First-principles data

At the DFT (r2SCAN) level, an O atom (neighbours Ga at 1.86 Å (which has 4 O), Ga at 1.98 Å (5 O), Zn at 2.01 Å (4 O), Zn at 2.18 Å (5 O); 3.94 Å from the defect) at interstitial H (charge -1; as H on metal; nearest metals Zn at 1.6 Å, Zn at 1.7 Å, Ga at 3.2 Å, Ga at 3.2 Å and Ga at 3.5 Å) in amorphous Ga-Zn oxide (Ga:Zn = 1:1) (remark: not checked against measurements; a learned potential made the glass; usually not the lowest form at this charge; includes a lasting rearrangement of the glass; without the cell's charged background, about 0.2 eV higher per unit of positive charge; with the core hole its sign may differ) shows an initial-state O 1s binding-energy shift (relative to its element's mean in the defect-free film) of 0.01 eV and an initial-state O 1s binding-energy shift (relative to the same atom without the defect) of -0.35 eV.
At the DFT (r2SCAN) level, an O atom (bonded to 2 Ga and 1 Zn; 3.13 Å from the defect) at interstitial H (charge -1; as a hydroxyl; nearest metals Ga at 2.4 Å, Zn at 2.6 Å, In at 2.8 Å, Ga at 3.0 Å and Ga at 3.1 Å) in amorphous In-Ga-Zn oxide (In:Ga:Zn = 2:3:1) (remark: not checked against measurements; a learned potential made the glass; metals trap two of the electrons, and in HSE06 such forms are almost never as stable as charge +1; includes a lasting rearrangement of the glass; without the cell's charged background, about 0.2 eV higher per unit of positive charge; with the core hole its sign may differ) shows an initial-state O 1s binding-energy shift (relative to its element's mean in the defect-free film) of -0.37 eV and an initial-state O 1s binding-energy shift (relative to the same atom without the defect) of -0.14 eV.
At the DFT (r2SCAN) level, an O atom (bonded to 1 In and 3 Zn; 2.86 Å from the defect) at interstitial H (charge -1; as a hydroxyl; nearest metals Zn at 2.3 Å, Zn at 2.3 Å, Zn at 2.5 Å, Zn at 2.5 Å and In at 2.6 Å) in amorphous In-Zn mixed oxide with a molar In-to-Zn ratio of 1:5 (remark: not checked against measurements; a learned potential made the glass; it may ionize in a larger cell; metals trap two of the electrons, and in HSE06 such forms are almost never as stable as charge +1; without the cell's charged background, about 0.2 eV higher per unit of positive charge; with the core hole its sign may differ) shows an initial-state O 1s binding-energy shift (relative to its element's mean in the defect-free film) of -0.17 eV and an initial-state O 1s binding-energy shift (relative to the same atom without the defect) of -0.20 eV.
According to DFT (r2SCAN), an O atom (bonded to 1 In, 1 Ga and 1 Zn; 3.24 Å from the defect) at an O vacancy holding one H (charge -1; as H on metal; the missing O was bonded to 3 In and 1 Zn; nearest metals In at 1.7 Å, Zn at 1.7 Å, In at 2.1 Å, In at 2.5 Å and Ga at 3.6 Å) in InGaZnO₄ with an amorphous structure (remark: not checked against measurements; a learned potential made the glass; it may ionize in a larger cell; metals trap two of the electrons, and in HSE06 such forms are almost never as stable as charge +1; without the cell's charged background, about 0.2 eV higher per unit of positive charge; with the core hole its sign may differ) has an initial-state O 1s binding-energy shift (relative to its element's mean in the defect-free film) of -0.01 eV and an initial-state O 1s binding-energy shift (relative to the same atom without the defect) of -0.01 eV.
At the DFT (r2SCAN) level, an O atom (bonded to 3 In and 1 Zn; 3.42 Å from the defect) at an O vacancy with one H 2.6 Å away (charge -1; as H on metal; the missing O was bonded to 3 In and 1 Zn; the metals nearest to the vacant site are Ga at 1.7 Å, In at 1.7 Å, In at 2.5 Å, In at 2.9 Å and Zn at 3.2 Å) in amorphous oxide with a metal composition of In:Ga:Zn = 4:1:1 (remark: not checked against measurements; a learned potential made the glass; metals trap two of the electrons, and in HSE06 such forms are almost never as stable as charge +1; without the cell's charged background, about 0.2 eV higher per unit of positive charge; with the core hole its sign may differ) shows an initial-state O 1s binding-energy shift (relative to its element's mean in the defect-free film) of -0.50 eV and an initial-state O 1s binding-energy shift (relative to the same atom without the defect) of -0.10 eV.
At the DFT (r2SCAN) level, an O atom (bonded to 2 In and 1 Ga; 3.37 Å from the defect) at an O vacancy holding one H (charge -1; as H on metal; the missing O was bonded to 2 In and 2 Ga; nearest metals In at 1.8 Å, Ga at 2.0 Å, In at 2.1 Å, Ga at 2.5 Å and Ga at 3.7 Å) in amorphous In-Ga oxide (In:Ga = 1:2) (remark: not checked against measurements; a learned potential made the glass; metals trap two of the electrons, and in HSE06 such forms are almost never as stable as charge +1; without the cell's charged background, about 0.2 eV higher per unit of positive charge; with the core hole its sign may differ) shows an initial-state O 1s binding-energy shift (relative to its element's mean in the defect-free film) of 0.04 eV and an initial-state O 1s binding-energy shift (relative to the same atom without the defect) of -0.31 eV.
According to DFT (r2SCAN), an O atom (bonded to 3 In and 1 Ga; 3.13 Å from the defect) at an O vacancy (charge 0; the missing O was bonded to 2 In and 1 Ga; nearest metals In at 1.6 Å, Ga at 1.7 Å, In at 2.6 Å, In at 3.3 Å and In at 3.6 Å) in amorphous In-Ga mixed oxide with a molar In-to-Ga ratio of 2:1 (remark: not checked against measurements; a learned potential made the glass; with the core hole its sign may differ) has an initial-state O 1s binding-energy shift (relative to its element's mean in the defect-free film) of 0.11 eV and an initial-state O 1s binding-energy shift (relative to the same atom without the defect) of -0.11 eV.
According to DFT (r2SCAN), an O atom (bonded to 4 In; 2.87 Å from the defect) at an O vacancy (charge +2; the missing O was bonded to 4 In; nearest metals In at 2.1 Å, In at 2.3 Å, In at 2.6 Å, In at 2.7 Å and In at 3.3 Å) in amorphous In2O3 (remark: not checked against measurements; a learned potential made the glass; without the cell's charged background, about 0.2 eV higher per unit of positive charge; with the core hole its sign may differ) has an initial-state O 1s binding-energy shift (relative to its element's mean in the defect-free film) of 0.28 eV and an initial-state O 1s binding-energy shift (relative to the same atom without the defect) of 0.20 eV.
According to DFT (r2SCAN), an O atom (bonded to 2 In, 1 Ga and 1 Zn; 3.15 Å from the defect) at an O vacancy (charge +2; the missing O was bonded to 1 In, 1 Ga and 2 Zn; nearest metals Zn at 2.2 Å, Ga at 2.3 Å, Zn at 2.4 Å, In at 2.6 Å and Zn at 3.4 Å) in amorphous In-Ga-Zn oxide (In:Ga:Zn = 2:1:3) (remark: not checked against measurements; a learned potential made the glass; without the cell's charged background, about 0.2 eV higher per unit of positive charge; with the core hole its sign may differ) has an initial-state O 1s binding-energy shift (relative to its element's mean in the defect-free film) of 0.56 eV and an initial-state O 1s binding-energy shift (relative to the same atom without the defect) of 0.23 eV.
According to DFT (r2SCAN), an O atom (bonded to 2 In and 2 Zn; 3.41 Å from the defect) at an O vacancy with one H 2.4 Å away (charge -1; as H on metal; the missing O was bonded to 2 In and 2 Zn; the metals nearest to the vacant site are In at 1.8 Å, Zn at 2.2 Å, In at 2.4 Å, Zn at 2.4 Å and Zn at 3.5 Å) in amorphous In-Zn oxide (In:Zn = 1:2) (remark: not checked against measurements; a learned potential made the glass; it may ionize in a larger cell; metals trap two of the electrons, and in HSE06 such forms are almost never as stable as charge +1; without the cell's charged background, about 0.2 eV higher per unit of positive charge; with the core hole its sign may differ) has an initial-state O 1s binding-energy shift (relative to its element's mean in the defect-free film) of 0.16 eV and an initial-state O 1s binding-energy shift (relative to the same atom without the defect) of 0.02 eV.
At the DFT (r2SCAN) level, an O atom (bonded to 4 In; 3.31 Å from the defect) at an O vacancy holding two H (charge 0; as two H on metals; the missing O was bonded to 1 In and 2 Ga; nearest metals Ga at 2.0 Å, Ga at 2.2 Å, In at 2.7 Å, In at 3.4 Å and In at 3.6 Å) in amorphous In-Ga-Zn oxide (In:Ga:Zn = 3:1:1) (remark: not checked against measurements; a learned potential made the glass; with the core hole its sign may differ) shows an initial-state O 1s binding-energy shift (relative to its element's mean in the defect-free film) of 0.12 eV and an initial-state O 1s binding-energy shift (relative to the same atom without the defect) of 0.12 eV.
According to DFT (r2SCAN), an O atom (bonded to 3 Ga; 2.77 Å from the defect) at an O vacancy holding two H (charge +2; as one H on metal and a hydroxyl; the missing O was bonded to 1 In and 2 Ga; nearest metals Ga at 1.8 Å, Ga at 1.9 Å, In at 2.5 Å, Ga at 3.2 Å and Ga at 3.6 Å) in amorphous In-Ga mixed oxide with a molar In-to-Ga ratio of 1:5 (remark: not checked against measurements; a learned potential made the glass; without the cell's charged background, about 0.2 eV higher per unit of positive charge; with the core hole its sign may differ) has an initial-state O 1s binding-energy shift (relative to its element's mean in the defect-free film) of -0.40 eV and an initial-state O 1s binding-energy shift (relative to the same atom without the defect) of 0.22 eV.
According to DFT (r2SCAN), an O atom (bonded to 3 In and 1 Zn; to 4 In and 1 Zn without the defect; 3.22 Å from the defect) at an O vacancy holding two H (charge 0; as two H on metals; the missing O was bonded to 2 In, 1 Ga and 1 Zn; nearest metals Zn at 1.7 Å, Ga at 2.0 Å, In at 2.8 Å, In at 2.8 Å and In at 3.2 Å) in amorphous In-Ga-Zn oxide (In:Ga:Zn = 3:2:1) (remark: not checked against measurements; a learned potential made the glass; includes a lasting rearrangement of the glass; with the core hole its sign may differ) has an initial-state O 1s binding-energy shift (relative to its element's mean in the defect-free film) of -0.12 eV and an initial-state O 1s binding-energy shift (relative to the same atom without the defect) of -0.30 eV.
At the DFT (r2SCAN) level, an O atom (bonded to 1 In and 2 Ga; 3.32 Å from the defect) at interstitial H (charge +1; as a hydroxyl; nearest metals Zn at 2.4 Å, Ga at 2.5 Å, Ga at 2.5 Å, In at 2.7 Å and In at 2.8 Å) in amorphous oxide with a metal composition of In:Ga:Zn = 1:4:1 (remark: not checked against measurements; a learned potential made the glass; without the cell's charged background, about 0.2 eV higher per unit of positive charge; with the core hole its sign may differ) shows an initial-state O 1s binding-energy shift (relative to its element's mean in the defect-free film) of -0.28 eV and an initial-state O 1s binding-energy shift (relative to the same atom without the defect) of 0.37 eV.
At the DFT (r2SCAN) level, an O atom (bonded to 2 In and 2 Zn; 3.58 Å from the defect) at an O vacancy (charge +2; the missing O was bonded to 1 In and 3 Zn; nearest metals In at 1.9 Å, Zn at 2.2 Å, Zn at 2.6 Å, Zn at 3.0 Å and Zn at 3.3 Å) in amorphous In-Zn mixed oxide with a molar In-to-Zn ratio of 1:1 (remark: not checked against measurements; a learned potential made the glass; includes a lasting rearrangement of the glass; without the cell's charged background, about 0.2 eV higher per unit of positive charge; with the core hole its sign may differ) shows an initial-state O 1s binding-energy shift (relative to its element's mean in the defect-free film) of 0.54 eV and an initial-state O 1s binding-energy shift (relative to the same atom without the defect) of 0.22 eV.
According to DFT (r2SCAN), an O atom (bonded to 3 Ga; 2.80 Å from the defect) at an O vacancy (charge +2; the missing O was bonded to 3 Ga; nearest metals Ga at 2.1 Å, Ga at 2.2 Å, Ga at 3.0 Å, Ga at 3.1 Å and Ga at 3.3 Å) in Ga₂O₃ with an amorphous structure (remark: not checked against measurements; a learned potential made the glass; without the cell's charged background, about 0.2 eV higher per unit of positive charge; with the core hole its sign may differ) has an initial-state O 1s binding-energy shift (relative to its element's mean in the defect-free film) of 0.18 eV and an initial-state O 1s binding-energy shift (relative to the same atom without the defect) of 0.42 eV.
According to DFT (r2SCAN), an O atom (bonded to 3 In and 1 Zn; 3.17 Å from the defect) at an O vacancy with one H 2.0 Å away (charge -1; as H on metal; the missing O was bonded to 1 In, 1 Ga and 1 Zn; the metals nearest to the vacant site are Zn at 1.6 Å, Ga at 1.7 Å, In at 2.3 Å, Zn at 3.4 Å and In at 3.4 Å) in amorphous oxide with a metal composition of In:Ga:Zn = 5:1:6 (remark: not checked against measurements; a learned potential made the glass; it may ionize in a larger cell; metals trap two of the electrons, and in HSE06 such forms are almost never as stable as charge +1; without the cell's charged background, about 0.2 eV higher per unit of positive charge; with the core hole its sign may differ) has an initial-state O 1s binding-energy shift (relative to its element's mean in the defect-free film) of -0.06 eV and an initial-state O 1s binding-energy shift (relative to the same atom without the defect) of -0.14 eV.
At the DFT (r2SCAN) level, an O atom (bonded to 2 Ga and 1 Zn; 3.65 Å from the defect) at interstitial H (charge +1; as a hydroxyl; nearest metals Ga at 2.4 Å, Zn at 2.4 Å, Zn at 2.5 Å, Zn at 2.9 Å and Zn at 3.0 Å) in amorphous Ga-Zn mixed oxide with a molar Ga-to-Zn ratio of 1:2 (remark: not checked against measurements; a learned potential made the glass; includes a lasting rearrangement of the glass; without the cell's charged background, about 0.2 eV higher per unit of positive charge; with the core hole its sign may differ) shows an initial-state O 1s binding-energy shift (relative to its element's mean in the defect-free film) of 0.30 eV and an initial-state O 1s binding-energy shift (relative to the same atom without the defect) of 0.03 eV.
At the DFT (r2SCAN) level, an O atom (bonded to 1 In and 3 Zn; 3.89 Å from the defect) at interstitial H (charge +1; as a hydroxyl; nearest metals Ga at 2.3 Å, In at 2.6 Å, Ga at 2.8 Å, Ga at 2.8 Å and Ga at 2.9 Å) in amorphous oxide with a metal composition of In:Ga:Zn = 1:2:1 (remark: not checked against measurements; a learned potential made the glass; without the cell's charged background, about 0.2 eV higher per unit of positive charge; with the core hole its sign may differ) shows an initial-state O 1s binding-energy shift (relative to its element's mean in the defect-free film) of 0.07 eV and an initial-state O 1s binding-energy shift (relative to the same atom without the defect) of 0.44 eV.
At the DFT (r2SCAN) level, an O atom (bonded to 2 Ga and 1 Zn; 3.37 Å from the defect) at interstitial H (charge -1; as a hydroxyl; nearest metals Zn at 2.5 Å, Ga at 2.5 Å, Zn at 2.5 Å, Ga at 2.7 Å and Zn at 3.0 Å) in amorphous In-Ga-Zn oxide (In:Ga:Zn = 1:3:6) (remark: not checked against measurements; a learned potential made the glass; metals trap two of the electrons, and in HSE06 such forms are almost never as stable as charge +1; includes a lasting rearrangement of the glass; without the cell's charged background, about 0.2 eV higher per unit of positive charge; with the core hole its sign may differ) shows an initial-state O 1s binding-energy shift (relative to its element's mean in the defect-free film) of 0.07 eV and an initial-state O 1s binding-energy shift (relative to the same atom without the defect) of -0.07 eV.
According to DFT (r2SCAN), an O atom (bonded to 1 Ga and 3 Zn; 3.15 Å from the defect) at an O vacancy holding one H (charge +1; as H on metal; the missing O was bonded to 4 Zn; nearest metals Zn at 1.9 Å, Zn at 2.0 Å, Zn at 2.0 Å, Zn at 2.4 Å and Zn at 3.1 Å) in amorphous Ga-Zn oxide (Ga:Zn = 1:5) (remark: not checked against measurements; a learned potential made the glass; without the cell's charged background, about 0.2 eV higher per unit of positive charge; with the core hole its sign may differ) has an initial-state O 1s binding-energy shift (relative to its element's mean in the defect-free film) of 0.11 eV and an initial-state O 1s binding-energy shift (relative to the same atom without the defect) of -0.11 eV.
At the DFT (r2SCAN) level, an O atom (bonded to 3 Ga; 3.65 Å from the defect) at interstitial H (charge -1; as a hydroxyl; nearest metals Ga at 2.2 Å, Zn at 2.5 Å, Ga at 2.5 Å, Ga at 2.7 Å and Ga at 3.1 Å) in amorphous Ga-Zn mixed oxide with a molar Ga-to-Zn ratio of 5:1 (remark: not checked against measurements; a learned potential made the glass; metals trap two of the electrons; includes a lasting rearrangement of the glass; without the cell's charged background, about 0.2 eV higher per unit of positive charge; with the core hole its sign may differ) shows an initial-state O 1s binding-energy shift (relative to its element's mean in the defect-free film) of -0.56 eV and an initial-state O 1s binding-energy shift (relative to the same atom without the defect) of -0.30 eV.
According to DFT (r2SCAN), an O atom (neighbours Ga at 1.86 Å (which has 4 O), In at 2.05 Å (4 O), In at 2.37 Å (6 O); 2.42 Å from the defect) at an O vacancy (charge 0; the missing O was bonded to 2 In and 1 Ga; nearest metals In at 1.6 Å, Ga at 1.6 Å, In at 2.3 Å, In at 3.2 Å and Ga at 3.5 Å) in amorphous In-Ga mixed oxide with a molar In-to-Ga ratio of 3:1 (remark: not checked against measurements; a learned potential made the glass; with the core hole its sign may differ) has an initial-state O 1s binding-energy shift (relative to its element's mean in the defect-free film) of 0.33 eV and an initial-state O 1s binding-energy shift (relative to the same atom without the defect) of 0.37 eV.
At the DFT (r2SCAN) level, an O atom (bonded to 3 In and 1 Zn; 2.22 Å from the defect) at interstitial H (charge -1; as a hydroxyl; nearest metals Zn at 2.2 Å, In at 2.3 Å, In at 2.4 Å, In at 2.6 Å and Zn at 2.7 Å) in amorphous In-Zn mixed oxide with a molar In-to-Zn ratio of 2:1 (remark: not checked against measurements; a learned potential made the glass; it may ionize in a larger cell; metals trap two of the electrons, and in HSE06 such forms are almost never as stable as charge +1; includes a lasting rearrangement of the glass; without the cell's charged background, about 0.2 eV higher per unit of positive charge; with the core hole its sign may differ) shows an initial-state O 1s binding-energy shift (relative to its element's mean in the defect-free film) of -0.10 eV and an initial-state O 1s binding-energy shift (relative to the same atom without the defect) of -0.17 eV.